First-principles data

Crystal & Symmetry & Case & Functional & Result \\
\hline
AlBN₂ & P4̄m2 & [100], [001] shear strain component = +2.4% & PET-MAD-S 1.6+D3(BJ) (machine-learned potential) & energy difference ΔE with respect to the unstrained lattice 3.240 meV atom⁻¹; shear stress component 5.391 GPa \\
Ti2CN & R-3m & +2.4% uniaxial strain along [1-100], other dimensions held & GFN1-xTB (tight binding) & energy difference ΔE with respect to the unstrained lattice 7.317 meV atom⁻¹; applied uniaxial stress (σ > 0 for tension) 9.284 GPa \\